Task: estimate the r²SCAN+rVV10 result for TlH2I3 (C2/c).
Answer: 6s orbital population per Tl atom (occupied states) 2.0, occupied Tl 6s band center relative to the valence band maximum -4.11 eV, 6p orbital population per Tl atom (occupied states) 0.9, 1s orbital population per H atom (occupied states) 0.7, occupied H 1s band center relative to the valence band maximum -4.72 eV and 5p orbital population per I atom (occupied states) 5.2

Task: estimate the r²SCAN+rVV10 result for Sr3O2I2 (C2/m).
Answer: 2p orbital population per O atom (occupied states) 5.4, occupied O 2p band center relative to the valence band maximum -0.70 eV, 5p orbital population per I atom (occupied states) 5.7 and occupied I 5p band center relative to the valence band maximum -2.17 eV

Q: What does DFT-r2SCAN give for Ni5Al6 (Immm)?
A: The 3d orbital population per Ni atom (occupied states) is 9.0, the occupied Ni 3d band centre relative to EF is -2.47 eV, the 3p orbital population per Al atom (occupied states) is 2.3 and the occupied Al 3p band centre relative to EF is -4.30 eV.

Task: estimate the r²SCAN+rVV10 result for La4PCl5 (C2/m).
Answer: 5d orbital population per La atom (occupied states) 1.9, occupied La 5d band centre relative to EF -3.09 eV, 4f orbital population per La atom (occupied states) 0.2, occupied La 4f band centre relative to EF -2.96 eV, 3p orbital population per P atom (occupied states) 3.4 and occupied P 3p band centre relative to EF -3.16 eV

Task: estimate the DFT-r2SCAN result for Rh3PtGa4 (I4/mmm).
Answer: 4d orbital population per Rh atom (occupied states) 8.4, occupied Rh 4d band centre relative to EF -3.08 eV, 5d orbital population per Pt atom (occupied states) 9.0, occupied Pt 5d band centre relative to EF -4.39 eV, 4s orbital population per Ga atom (occupied states) 1.0 and occupied Ga 4s band centre relative to EF -8.27 eV

Q: What does r²SCAN+rVV10 give for Cs2PdWSe4 (Fddd)?
A: The 5p orbital population per Cs atom (occupied states) is 6.0, the occupied Cs 5p band center relative to the valence band maximum is -8.90 eV, the 4d orbital population per Pd atom (occupied states) is 9.2, the occupied Pd 4d band center relative to the valence band maximum is -2.40 eV, the 5d orbital population per W atom (occupied states) is 4.8 and the occupied W 5d band center relative to the valence band maximum is -3.52 eV.

Q: What does r²SCAN+rVV10 give for BaSr2SnSe4 (Imma)?
A: The 5p orbital population per Ba atom (occupied states) is 6.0, the occupied Ba 5p band center relative to the valence band maximum is -12.21 eV, the 5s orbital population per Sn atom (occupied states) is 1.9, the occupied Sn 5s band center relative to the valence band maximum is -5.26 eV, the 5p orbital population per Sn atom (occupied states) is 1.6 and the 4p orbital population per Se atom (occupied states) is 5.2.

Q: What does DFT-r2SCAN give for YScRu4 (F-43m)?
A: The 4d orbital population per Y atom (occupied states) is 2.1, the occupied Y 4d band centre relative to EF is -2.29 eV, the 3d orbital population per Sc atom (occupied states) is 1.7, the occupied Sc 3d band centre relative to EF is -1.93 eV, the 4d orbital population per Ru atom (occupied states) is 7.3 and the occupied Ru 4d band centre relative to EF is -2.56 eV.